Simulation summary

We ran r2SCAN+rVV10 on r2SCAN geometries on interstitial Cu in amorphous GeSe2 (Fermi level at mid-gap) (remark: not checked against measurements; a learned potential made the glass; no lower charge was tried; the guest binds to a flaw of the glass in some cells) and found that its energetically favored charge state is -1 e.
We ran r2SCAN+rVV10 on r2SCAN geometries on interstitial Zn in amorphous TiO2 (Fermi level at mid-gap) (remark: not checked against measurements; a learned potential made the glass) and found that its energetically favored charge state is 2 e.